PBE predicts that titanium orthosilicate [#65] has an isotropic shear modulus μ (Hill approximation) of 144.5 GPa and a VRH Young's modulus of 359.9 GPa.
HSE03 predicts that cuprite dicopper oxide has a computed energy gap of 1.9 eV. In the lab, Cu2O (Pn-3m) shows a band gap of 2.2 eV (direct).